When Au on Si's site next to interstitial F in diamond cubic Si (Fd-3m) (charge +2, Cs but nearly C3v symmetry, local vibrational mode: the only one, mainly a stretch of Si-F) is calculated with r2SCAN, the mode kinetic energy fraction on the defect F is 0.61, the mode KE fraction on one Si (1.63 Å from defect F) is 0.39 and the angle of the mode eigenvector to a ⟨111⟩ axis at the defect's fluorine atom is 1 deg. We ran r2SCAN on the C–O complex (C$_{\mathrm{i}}$–O$_{\mathrm{i}}$) in 4H-CSi (4H polytype, charge +1, Cs symmetry, local vibrational mode: the highest of 4, mainly a stretch of C-C) and found that its mode kinetic energy fraction on the defect C is 0.70, its fractional contribution to the mode kinetic energy from one C neighbor 1.43 Å from the defect's C is 0.23, its mode KE fraction on one Si (1.72 Å from defect C) is 0.02, its mode kinetic energy fraction on the defect O is 0.02 and its vibration angle of the defect's C atom with respect to the c-axis is 7 deg.